In experiments on AgCl (Fm-3m), the static permittivity is 11.15 (298 K). Calculations on chlorargyrite (silver monochloride) with r2SCAN yield a total (electronic + ionic) dielectric constant of 11. With optPBE-vdW, we obtain for TeSe2 [R-3m] (+1% uniaxial strain along [1-100]) (remark: doubtful: the gap is so narrow that the bands may be crossed or inverted) a computed band gap of 0.0 eV. With r2SCAN, we obtain for Ag2SrS2 [P-3m1] (remark: without LO-TO splitting) a highest optical phonon frequency at Γ of 258 cm^-1. Calculations on Cd2PbRb2Se4 [C2/m] with PBEsol yield a formation enthalpy of -0.8 eV per atom. With rVV10, we obtain for W3Se2Te4 [P3m1] (remark: without LO-TO splitting) a highest optical phonon frequency at Γ of 272 cm^-1. Calculations on Zr3MgO [Pm-3m] with MS2 (remark: doubtful: it includes the strain energy of another functional's geometry) yield a formation enthalpy of -1.1 eV per atom. Calculations on InB4NAs4 [R3m] (-1.2% biaxial strain in the (10-10) plane) with TPSS yield a computed band gap of 0.3 eV. Calculations on As2SSe2 [R-3m] (-0.75% biaxial strain in the (0001) plane) with rev-vdW-DF2 yield a unit cell dimension a of 3.723 Å, a lattice constant c of 27.69 Å, a mass density of 5.093 g/cm³, an average nearest-neighbor distance of 2.641 Å, a shortest Se–neighbor distance in the first coordination shell of 2.623 Å and a longest Se bond length in the first coordination shell of 2.623 Å. Calculations on silver tetracyanoborate [P-43m] with GLLB-SC yield a computed Eg^dir of 7.449 eV. Calculations on Pt4MoHf [Pmmm] with optB86b-vdW+SOC yield a N(E) within ~0.2 eV of EF of 0.577 states/eV per atom. Calculations on Cu3WTi4 [P4/mmm] with EAM (force field) yield a C44 of 87.42 GPa, a ν_VRH of 0.328, a polycrystalline longitudinal sound velocity of 5.146 km/s, a S-wave velocity of the polycrystalline material of 2.607 km/s and a Debye characteristic temperature from elastic data of 350.6 K. Calculations on ordered Ga0.4Sc0.6N [R3m] with optPBE-vdW yield a formation enthalpy of -1.2 eV per atom.